Simulation summary

formula, symmetry, theory, result
Mg7Y3, C2/m, r2SCAN meta-GGA, plasma energy ħω_p 3.04 eV; r.m.s. Fermi speed 3.80 ×10⁵ m/s; interconnect figure of merit ρλ 22.3 ×10⁻¹⁶ Ω m²; plasma frequency along the direction where it is lowest 2.51 eV; maximum plasma energy ħω_p 3.43 eV; resistivity scaling figure of merit ρλ for the best axis 18.6 ×10⁻¹⁶ Ω m²
TaNb3Mo, Cm, r2SCAN meta-GGA, plasma energy ħω_p 6.43 eV; r.m.s. Fermi speed 5.13 ×10⁵ m/s; interconnect figure of merit ρλ 6.77 ×10⁻¹⁶ Ω m²; plasma frequency along the direction where it is lowest 5.86 eV; maximum plasma energy ħω_p 6.98 eV; resistivity scaling figure of merit ρλ for the best axis 6.04 ×10⁻¹⁶ Ω m²
Ga5Rh6, Immm, r2SCAN meta-GGA, plasma energy ħω_p 5.39 eV; r.m.s. Fermi speed 7.35 ×10⁵ m/s; interconnect figure of merit ρλ 12.9 ×10⁻¹⁶ Ω m²; plasma frequency along the direction where it is lowest 5.17 eV; maximum plasma energy ħω_p 5.53 eV; resistivity scaling figure of merit ρλ for the best axis 12.1 ×10⁻¹⁶ Ω m²
SnV2Zr2Si, P4mm, r2SCAN meta-GGA, plasma energy ħω_p 2.89 eV; r.m.s. Fermi speed 3.56 ×10⁵ m/s; interconnect figure of merit ρλ 21.7 ×10⁻¹⁶ Ω m²; plasma frequency along the direction where it is lowest 1.86 eV; maximum plasma energy ħω_p 3.29 eV; resistivity scaling figure of merit ρλ for the best axis 17.1 ×10⁻¹⁶ Ω m²
Cr4Sc2Si3C3, C2/c, r2SCAN meta-GGA, plasma energy ħω_p 1.33 eV; r.m.s. Fermi speed 1.97 ×10⁵ m/s; interconnect figure of merit ρλ 60.6 ×10⁻¹⁶ Ω m²; plasma frequency along the direction where it is lowest 1.00 eV; maximum plasma energy ħω_p 1.60 eV; resistivity scaling figure of merit ρλ for the best axis 45.2 ×10⁻¹⁶ Ω m²
Pd4Ba2As3P, P-4m2, r2SCAN meta-GGA, plasma energy ħω_p 3.81 eV; r.m.s. Fermi speed 4.58 ×10⁵ m/s; interconnect figure of merit ρλ 17.6 ×10⁻¹⁶ Ω m²; plasma frequency along the direction where it is lowest 1.25 eV; maximum plasma energy ħω_p 4.58 eV; resistivity scaling figure of merit ρλ for the best axis 12.3 ×10⁻¹⁶ Ω m²
Ir4RhV5, P4/mmm, r2SCAN meta-GGA, plasma energy ħω_p 5.99 eV; r.m.s. Fermi speed 4.64 ×10⁵ m/s; interconnect figure of merit ρλ 6.89 ×10⁻¹⁶ Ω m²; plasma frequency along the direction where it is lowest 4.98 eV; maximum plasma energy ħω_p 6.44 eV; resistivity scaling figure of merit ρλ for the best axis 5.82 ×10⁻¹⁶ Ω m²
Hf2BBi, R-3m, r2SCAN meta-GGA, plasma energy ħω_p 4.98 eV; r.m.s. Fermi speed 5.63 ×10⁵ m/s; interconnect figure of merit ρλ 12.4 ×10⁻¹⁶ Ω m²; plasma frequency along the direction where it is lowest 3.37 eV; maximum plasma energy ħω_p 5.62 eV; resistivity scaling figure of merit ρλ for the best axis 10.1 ×10⁻¹⁶ Ω m²
C15 Laves phase Ru2Gd, -, r2SCAN meta-GGA, plasma energy ħω_p 4.86 eV; r.m.s. Fermi speed 4.06 ×10⁵ m/s; interconnect figure of merit ρλ 9.18 ×10⁻¹⁶ Ω m²; transport spin polarisation -4 %
Al6MoZr, P4/mmm, r2SCAN meta-GGA, plasma energy ħω_p 2.49 eV; r.m.s. Fermi speed 3.54 ×10⁵ m/s; interconnect figure of merit ρλ 31.1 ×10⁻¹⁶ Ω m²; plasma frequency along the direction where it is lowest 2.41 eV; maximum plasma energy ħω_p 2.53 eV; resistivity scaling figure of merit ρλ for the best axis 29.8 ×10⁻¹⁶ Ω m²
Ti3FeCu2Al3, P-62m, r2SCAN meta-GGA, plasma energy ħω_p 2.78 eV; r.m.s. Fermi speed 2.79 ×10⁵ m/s; interconnect figure of merit ρλ 19.4 ×10⁻¹⁶ Ω m²; plasma frequency along the direction where it is lowest 2.49 eV; maximum plasma energy ħω_p 3.30 eV; resistivity scaling figure of merit ρλ for the best axis 15.7 ×10⁻¹⁶ Ω m²
CoFe4SiB2, I4/mcm, r2SCAN meta-GGA, plasma energy ħω_p 3.83 eV; r.m.s. Fermi speed 2.82 ×10⁵ m/s; interconnect figure of merit ρλ 12.3 ×10⁻¹⁶ Ω m²; plasma frequency along the direction where it is lowest 3.78 eV; maximum plasma energy ħω_p 3.94 eV; resistivity scaling figure of merit ρλ for the best axis 11.1 ×10⁻¹⁶ Ω m²